Calculated properties

orthorhombic SrMg₅Pd₂ (space group No. 71), (010)-oriented surface, 8.2 Å thick
functional: DFT (r2SCAN)
theoretical band gap: 0.0 eV

rhombohedral BaPtZnIn (space group No. 160), (11-20)-oriented surface, 6.7 Å thick
functional: HISS+SOC
theoretical band gap: 0.0 eV

tetragonal IrCoGe₄ (space group No. 123), (101)-oriented surface, 10.0 Å thick
functional: hybrid DFT (HSE06)
theoretical band gap: 0.0 eV

Ti3VO8 (space group Immm), (001) surface, 9.7 Å film
functional: DFT (PBEsol)
theoretical band gap: 0.0 eV

SrAgCu, (11-20) surface slab, ~11 Å thick
functional: HISS
theoretical band gap: 0.0 eV

hexagonal Mo₃Ru₂Ni (space group No. 187), (11-20)-oriented surface, 6.8 Å thick
functional: DFT (r2SCAN)
theoretical band gap: 0.0 eV

cubic CaMgGa₂ (space group No. 225), (110)-oriented surface, 7.3 Å thick
functional: hybrid DFT (HSE06)
theoretical band gap: 0.0 eV

tetragonal NbRh (space group No. 123), (101)-oriented surface, 4.6 Å thick
functional: HSE12s+SOC
theoretical band gap: 0.0 eV
measured: bulk NbRh (L1_0, P4/mmm): band gap 0 eV (a metal, no gap)

monoclinic AgTeI (space group No. 12), (100)-oriented surface, 10.9 Å thick
functional: TM
theoretical band gap: 0.4 eV

Ag3Cu2Al3 (space group P3m1), (11-20) surface, 5.7 Å film
functional: DFT (PBEsol)
theoretical band gap: 0.0 eV

NbRh₂Al, (110) surface slab, about 8 Å thick, with gallium in place of the outermost aluminum
functional: HISS
theoretical band gap: 0.0 eV

triclinic Ba₂SrInGaSn₂ (space group No. 1)
functional: DFT (r2SCAN)
theoretical band gap: 0.0 eV

WPd3 (space group Fmmm)
functional: HSE03
theoretical band gap: 0.0 eV

BaYPt2 (space group P4/mmm), (110) surface, 5.0 Å film
functional: HSE12
theoretical band gap: 0.0 eV

orthorhombic RbAlS₂ (space group No. 40), (110)-oriented surface, 7.8 Å thick
functional: hybrid DFT (HSE06)
theoretical band gap: 3.5 eV

orthorhombic Pb₃S₂Se (space group No. 71), (010)-oriented surface, 12.0 Å thick
functional: hybrid DFT (HSE06)
theoretical band gap: 1.8 eV

monoclinic Rb₃KZn₂Pb₂ (space group No. 6)
functional: B1WC
theoretical band gap: 0.6 eV

RuRh, (10-11) film, about 9 Å thick ({20-21} on the underlying hexagonal axes)
functional: hybrid DFT (HSE06)
theoretical band gap: 0.0 eV

tetragonal La₂ScGe₂ (space group No. 127)
functional: DFT (PBEsol)
theoretical band gap: 0.0 eV

monoclinic InHBr (space group No. 12), (110)-oriented surface, 12.7 Å thick
functional: sX-LDA
remark: doubtful: the cells may differ in a second way, such as a distortion that only some of them made, so their differences needn't come from the stated change
theoretical band gap: 2.6 eV

tetragonal Tl₂PtCl₄Br₂ (space group No. 139), (101)-oriented surface, 17.1 Å thick
functional: HISS
theoretical band gap: 3.1 eV

rhombohedral SrCa₂Mg₂Ga₂ (space group No. 166), (11-20)-oriented surface, 12.1 Å thick
functional: hybrid DFT (HSE06)
theoretical band gap: 0.0 eV

BaSO4 (space group Pnma), (001) surface, 7.1 Å film
functional: hybrid DFT (HSE06)
theoretical band gap: 6.8 eV

tetragonal MgScHfFe (space group No. 99), (110)-oriented surface, 6.5 Å thick
functional: DFT (PBEsol)
theoretical band gap: 0.0 eV

tetragonal RaSr₂F₆ (space group No. 139), (100)-oriented surface, 4.2 Å thick
functional: hybrid DFT (HSE06)
theoretical band gap: 7.3 eV

triclinic copper metavanadate (CuV₂O₆) (space group No. 2), (110)-oriented surface, 12.8 Å thick
functional: HISS
theoretical band gap: 4.0 eV

orthorhombic AlIn₂As₃ (space group No. 36)
functional: HISS
theoretical band gap: 1.7 eV

Ta₂NbP, (010) surface slab, roughly 14 angstroms thick, using the ordered phase's crystallographic axes, outermost niobium atoms replaced by vanadium
functional: hybrid DFT (HSE06)
theoretical band gap: 0.0 eV

Ca3InGa, (001) film, about 8 Å thick ({110} on the underlying tetragonal axes)
functional: hybrid DFT (HSE06)
theoretical band gap: 0.0 eV

YPtPdIn, (110) film, about 12 Å thick
functional: HISS
theoretical band gap: 0.0 eV

Sc3Hf2N4 (space group C2/m), (001) surface, 13.4 Å film
functional: hybrid DFT (HSE06)
theoretical band gap: 0.0 eV

LaZnSi (space group P-6m2)
functional: hybrid DFT (HSE06)
theoretical band gap: 0.0 eV